formula, case, method, remark, result
α-cristobalite SiO2(101) with 4.9 NH2 per nm², "etch step (*O)3Si(NH2) + H2O(g) → (*O)2Si(NH2)(OH) + *OH (H2O breaking the Si-O back bond), 1.63 nm² cell", transition-state theory on rev-vdW-DF2//r2SCAN+rVV10, "r2SCAN+rVV10 missed its lab check on barriers; the surface is metastable, as it has a lower form", log10 of the reaction rate per free site in s⁻¹ from the gas phase at 1 Torr and 25 °C -16.1; log10 of the reaction rate per free site in s⁻¹ from the gas phase at 1 Torr and 250 °C -8.4; log10 of the reaction rate per free site in s⁻¹ from the gas phase at 1 Torr and 600 °C -4.3; log₁₀ of the surface reaction rate constant k (s⁻¹) from the adsorbed state at 25 °C -13.2; log₁₀ of the surface reaction rate constant k (s⁻¹) from the adsorbed state at 250 °C -2.6; log₁₀ of the surface reaction rate constant k (s⁻¹) from the adsorbed state at 600 °C 2.9
hydrogen-passivated Si(100)-2×1 surface with one hydrogen atom on each dimer atom, "etch step (*Si)2(*SiH)Si(OCH3) + HCl(g) → (*Si)2SiCl(OCH3) + *SiH2 (HCl breaking the Si-Si dimer bond), supercell cross-section 1.18 nm²", transition-state theory on RPBE//r2SCAN+rVV10, r2SCAN+rVV10 missed its lab check on barriers, log10 of the reaction rate per free site in s⁻¹ from the gas phase at 1 Torr and 25 °C -19.9; log10 of the reaction rate per free site in s⁻¹ from the gas phase at 1 Torr and 250 °C -10.1; log10 of the reaction rate per free site in s⁻¹ from the gas phase at 1 Torr and 600 °C -4.7
Cl-terminated Ge(001)-(2×1) except at the reaction site, "reaction SiH3Cl(g) → SiH3* + Cl* (dissociative adsorption) at the two atoms of one dimer (bare Ge and bare Ge), periodic surface cell, 2.56 nm²", transition-state theory on HSE06-D3(BJ)//r2SCAN+rVV10, r2SCAN+rVV10 missed its lab check on barriers, "log10 of the reaction rate per free site in s⁻¹ from the gas at 1 Torr and 300 °C 3.1; log10 of the reaction rate per free site in s⁻¹ from the gas at 1 Torr and 400 °C 2.9; log10 of the reaction rate per free site in s⁻¹ from the gas at 1 Torr and 500 °C 2.8; log10 k (s⁻¹) for barrier crossing from the adsorbed state, 300 °C 6.9; log10 k (s⁻¹) for barrier crossing from the adsorbed state, 400 °C 7.6; log10 k (s⁻¹) for barrier crossing from the adsorbed state, 500 °C 8.2"